{"formula": "Co3Ni6Pd", "sg": "P21/m, #11", "case": "(010) face, film thickness 3.5 Å", "xc": "HSE", "average DOS within approximately ±0.2 eV of the Fermi level [states/eV per atom]": 0.248, "degree of spin polarisation around E_F [%]": 6.06, "highest spin moment of any atom [μB]": 2.283}
{"formula": "InSSc2", "sg": "R3m, #160", "case": "(11-20) face, film thickness 3.5 Å", "xc": "r²SCAN+SOC", "average DOS within approximately ±0.2 eV of the Fermi level [states/eV per atom]": 1.098}
{"formula": "Fe4ScSi2", "sg": "P42/mnm, #136", "case": "(001) face, film thickness 3.7 Å", "xc": "r²SCAN", "average DOS within approximately ±0.2 eV of the Fermi level [states/eV per atom]": 0.908, "degree of spin polarisation around E_F [%]": 4.52, "highest spin moment of any atom [μB]": 2.721}
{"formula": "CeRuSn", "sg": "C2/m, #12", "case": "(001) face, film thickness 14.4 Å", "xc": "HSE", "average DOS within approximately ±0.2 eV of the Fermi level [states/eV per atom]": 0.386}
{"formula": "Al2Pt8Rh", "sg": "C2/m, #12", "case": "(001) face, film thickness 11.8 Å", "xc": "HSEsol", "average DOS within approximately ±0.2 eV of the Fermi level [states/eV per atom]": 0.534}
{"formula": "La4YAu5", "sg": "P4/mmm", "case": "(110) surface, 10.4 Å film", "xc": "HSE", "average DOS within approximately ±0.2 eV of the Fermi level [states/eV per atom]": 0.716}
{"formula": "Te4Ti5", "sg": "I4/m, #87", "xc": "r²SCAN", "average DOS within approximately ±0.2 eV of the Fermi level [states/eV per atom]": 0.724}
{"formula": "BiInS2", "sg": "P21/m, #11", "case": "(100) face, film thickness 12.5 Å", "xc": "r²SCAN", "average DOS within approximately ±0.2 eV of the Fermi level [states/eV per atom]": 0.111}
{"formula": "InPd2Zn", "sg": "Fm-3m, #225", "case": "(110) face, film thickness 8.9 Å", "xc": "r²SCAN", "average DOS within approximately ±0.2 eV of the Fermi level [states/eV per atom]": 0.406}
{"formula": "CoGaMnPt", "case": "(110)-oriented film, ≈8 Å thick, Co → Ir substitution at the outermost Co sites", "xc": "DFT-LDA", "average DOS within approximately ±0.2 eV of the Fermi level [states/eV per atom]": 0.555, "degree of spin polarisation around E_F [%]": 15.16, "highest spin moment of any atom [μB]": 3.802}
{"formula": "Nb4Pt3Rh", "sg": "P4/mmm, #123", "xc": "r²SCAN-L", "average DOS within approximately ±0.2 eV of the Fermi level [states/eV per atom]": 0.726}
{"formula": "Mg2Ni3In", "sg": "P63/mmc", "case": "(10-10) surface, 8.8 Å film", "xc": "GGA-PBEsol", "average DOS within approximately ±0.2 eV of the Fermi level [states/eV per atom]": 0.636}